First-principles data

## solute Ta atom at the [001] symmetric tilt CSL boundary Σ17(410) in fcc Cu, substituting for Cu 1.9 Å from the boundary plane, one solute atom per 0.79 nm²
r2SCAN results
remark: this method missed its lab check
energy change on moving the solute from a substitutional site in bulk Cu to the segregation site: -0.23 eV